{"compound": "interstitial H in amorphous InGaZnO4", "method": "DD-PBE0", "remark": "a learned potential made the glass; not checked against measurements; some of its traps are shallow in r2SCAN, and may ionise in a larger cell", "std. dev. across sites of the relative energy of OH with two neighboring trapped electrons vs. the hydride (charge -1) [eV]": 0.46}